tetragonal Mg$_{3}$CuAg$_{2}$ (P4/mmm, no. 123) by DFT (r2SCAN) -> orbital-resolved DOS at E$_{F}$ for Cu 3d (eV⁻¹ per Cu atom) 0.050, orbital-resolved DOS at E$_{F}$ for Ag 4d (eV⁻¹ per Ag atom) 0.024
monoclinic Y$_{4}$AsP$_{2}$S (P2/m, no. 10) by DFT (r2SCAN) -> orbital-resolved DOS at E$_{F}$ for Y 4d (eV⁻¹ per Y atom) 0.32, orbital-resolved DOS at E$_{F}$ for As 4s (eV⁻¹ per As atom) 0.001, orbital-resolved DOS at E$_{F}$ for As 4p (eV⁻¹ per As atom) 0.072, orbital-resolved DOS at E$_{F}$ for P 3p (eV⁻¹ per P atom) 0.059, orbital-resolved DOS at E$_{F}$ for S 3p (eV⁻¹ per S atom) 0.046
tetragonal CoRh$_{2}$Ga$_{3}$ (P4/mmm, no. 123) by DFT (r2SCAN) -> orbital-resolved DOS at E$_{F}$ for Co 3d (eV⁻¹ per Co atom) 0.52, orbital-resolved DOS at E$_{F}$ for Rh 4d (eV⁻¹ per Rh atom) 0.28, orbital-resolved DOS at E$_{F}$ for Ga 4s (eV⁻¹ per Ga atom) 0.031, orbital-resolved DOS at E$_{F}$ for Ga 4p (eV⁻¹ per Ga atom) 0.13
tetragonal Ru$_{2}$NiSi (P4/mmm, no. 123) by DFT (r2SCAN) -> orbital-resolved DOS at E$_{F}$ for Ru 4d (eV⁻¹ per Ru atom) 0.63, orbital-resolved DOS at E$_{F}$ for Ni 3d (eV⁻¹ per Ni atom) 0.66, orbital-resolved DOS at E$_{F}$ for Si 3p (eV⁻¹ per Si atom) 0.047